First-principles data

[r2SCAN+SOC] HfGa2Al3 [P-4m2]: DOS within ~0.2 eV of E_F = 0.338 states/eV per atom
[MACE-MPA-0 (machine-learned potential)] CuGe2As3 [Cc]: bulk modulus = 54 GPa